Q: What does transition-state theory on HSE06-D3(BJ)//r²SCAN+rVV10 with a CCSD(T) cluster correction give for the reaction SiCl2(g) + Cl* → SiCl3* (insertion in a surface bond) at a surface Si atom on chlorine-terminated Si(111) surface (lateral cell area of 1.15 nm²) (remark: not checked against measurements)?
A: The lg(k/s⁻¹), adsorbed state → TS, at 800 °C is 5.6.